Computed values

Formula & System & Method & Remark & Quadrupole coupling C_Q of ⁷¹Ga [MHz] & Field-gradient asymmetry η \\
\hline
amorphous GaZnO_x (Ga/Zn = 5/1) & Ga atom (bonded to 4 O; 2.75 Å from the defect) (the lower in coupling of 2 such) at interstitial H (charge -1; as a hydroxyl; nearest metals Zn at 2.2 Å, Ga at 2.6 Å, Ga at 2.7 Å, Ga at 2.8 Å and Ga at 2.9 Å) & r²SCAN & such values missed their lab check; a learned potential made the glass; metals trap two of the electrons; includes a lasting rearrangement of the glass & -17.7 & 0.72 \\